1. In2O3 in the amorphous state, O atom (bonded to 4 In at 2.15 to 2.28 Å), pristine, quenched model 5: LAK on r2SCAN geometries (remark: such values missed their lab check; a learned potential made the glass) C_Q(¹⁷O) 3.01 MHz